Simulation summary

Crystal & Symmetry & System & Method & Result \\
\hline
O6 Ra2 Sc1 W1 & Fm$\bar{3}$m & substitutional tantalum impurity at the tungsten site (Ta$_{W}$), 1 of 4 replaced & DFT-r2SCAN & lattice constant a 8.297 Å; mean distance from the doped site to its 6 nearest neighbours 2.014 Å; change in volume per atom 0.464 % \\
HfAs & R3m & Ta substituting for Hf (site 2 of 2), 1 in 14 & DFT-r2SCAN & lattice constant a 3.720 Å; lattice constant c 19.65 Å; mean distance from the doped site to its 6 nearest neighbours 2.676 Å; change in volume per atom -0.820 % \\
Al1 C2 Hf1 & P4/mmm & - & DFT-r2SCAN & lattice constant a 3.200 Å; lattice constant c 4.462 Å; density 8.341 g/cm³; mean distance to the nearest neighbour 2.231 Å; shortest distance between two atoms 2.231 Å \\
La1 N2 Rh2 Sr1 & P$\bar{4}$m2 & - & DFT-r2SCAN & lattice constant a 3.796 Å; lattice constant c 7.612 Å \\
Ag1 Cs2 F6 Sc1 & Fm$\bar{3}$m & - & DFT-HSE06 & lattice constant a 9.072 Å; density 4.738 g/cm³; mean distance to the nearest neighbour 2.312 Å; shortest distance between two atoms 2.025 Å \\
anatase TiO2 & I41/amd & Mg substituting for Ti, 1 in 10 & DFT-r2SCAN & lattice constant a 3.800 Å; lattice constant c 9.560 Å; mean distance from the doped site to its 6 nearest neighbours 2.053 Å; change in volume per atom 0.949 % \\
Pt1 S1 & P4$_2$/m & substitutional chromium impurity at the platinum site (Cr$_{Pt}$) (site 3 of 3), 1 of 16 replaced & DFT-r2SCAN & lattice constant a 6.451 Å; lattice constant c 6.650 Å; mean distance from the doped site to its 4 nearest neighbours 2.413 Å; change in volume per atom 0.540 % \\
β-MoSi$_2$ & P6$_2$22 & substitutional iridium impurity at the silicon site (Ir$_{Si}$), 1 of 18 replaced & DFT-r2SCAN & lattice constant a 4.650 Å; lattice constant c 6.501 Å; mean distance from the doped site to its 10 nearest neighbours 2.620 Å; change in volume per atom 1.653 % \\